r²SCAN+rVV10 predicts that Zr3Bi2H4 (I4/mmm, No. 139) has a ΔHf of -0.5 eV per atom.

r2SCAN predicts that a Si_V center in scheelite-type TmVO4 has an acceptor emission bandwidth at RT of 0.66 eV.

PBE+D3 predicts that GaZrTaO6 (P42nm, No. 102) has a ΔHf of -2.8 eV per atom.

r2SCAN gives YScO3 (Pnma) a volume per atom of 12 Å3/atom.

r²SCAN gives a crystal of germanium grown at 900 °C with gallium impurities at a density of 10^20.41 cm⁻³ a log10 of the hole concentration in cm⁻³ of 20.41 and an acceptor energy level of 0.00847 eV.

r2SCAN predicts that CaRuSi(001) surface (P4/nmm, No. 129) has an E_vac − EF of 2.5 eV.

r²SCAN, against HSE06's band edges predicts that a Na_Ca center in Ca5S3Cl4 (C2/m, No. 12) has a donor ionization energy ΔED from the conduction band edge of 4.51 eV, a dopant's acceptor transition level relative to the VBM of 1.25 eV and a deepest defect level measured from the nearest band edge of 1.25 eV.

r2SCAN predicts that Hg2PCl2 (C2/m, No. 12) has a volume per atom of 24 Å3/atom.

r²SCAN+rVV10 predicts that BaAlSi(10-11) surface (P63/mmc, No. 194) has an E_vac − EF of 3.1 eV.

the study of a defect (r²SCAN, against HSE06's band edges) predicts that a H_i center in KBa3(N3)Te3 (P2/m, No. 10) has a defect formation energy (DFE) with EF at the center of the band gap, under defect-favoring growth conditions of 1.96 eV and a formation energy of H_i⁺ at the VBM of 0.73 eV.

r2SCAN gives Ac3PtGe2 (Pnma) a ΔHf of -1.0 eV per atom.

r²SCAN gives diamond (C), doped with 10^20.05 cm⁻³ B, grown at 800 °C with 10^−1 bar of hydrogen, annealed at 600 °C (remark: hydrogen from H2 or its compound with the anion, whichever gives it the lower chemical potential; in holes, at the solubility limit) a log₁₀(doping limit/cm⁻³) of 17.08.